Relaxed structures from a DFT study of perovskite GdScO3; (111) film at -2% biaxial strain

They can include metastable forms, forms that only their symmetry keeps from distorting, and reference structures, such as a clean host or a free molecule. Many lattices were held, and may come from another functional. Learned potentials proposed many of the starting structures, and made any amorphous part.

A crystal, started in the perovskite structure (GdScO3), relaxed in PBEsol while clamped as a (111) film:
{"group": "P2_1/c", "cell": {"a": 7.731, "b": 5.459, "c": 5.702, "beta": 91.87}, "sites": [["Gd", "4e", 0.2485, 0.5166, 0.9373], ["O", "4e", 0.0628, 0.6904, 0.1941], ["O", "4e", 0.2503, 0.1256, 0.0521], ["O", "4e", 0.4357, 0.6946, 0.1944], ["Sc", "2a", 0, 0, 0], ["Sc", "2b", 0.5, 0, 0]]}

A crystal, started in the perovskite structure (GdScO3), relaxed in r2SCAN+rVV10 while clamped as a (111) film:
{"group": "P2_1/c", "cell": {"a": 7.751, "b": 5.473, "c": 5.717, "beta": 91.87}, "sites": [["Gd", "4e", 0.2487, 0.5156, 0.938], ["O", "4e", 0.0623, 0.6897, 0.1938], ["O", "4e", 0.2502, 0.1244, 0.0513], ["O", "4e", 0.4369, 0.6931, 0.1933], ["Sc", "2a", 0, 0, 0], ["Sc", "2b", 0.5, 0, 0]]}

A crystal, started in the perovskite structure (GdScO3), relaxed in LDA while clamped as a (111) film:
{"group": "P2_1/c", "cell": {"a": 7.654, "b": 5.41, "c": 5.661, "beta": 91.85}, "sites": [["Gd", "4e", 0.2485, 0.5169, 0.9359], ["O", "4e", 0.0624, 0.6899, 0.194], ["O", "4e", 0.2503, 0.1254, 0.0512], ["O", "4e", 0.4359, 0.6947, 0.1947], ["Sc", "2a", 0, 0, 0], ["Sc", "2b", 0.5, 0, 0]]}
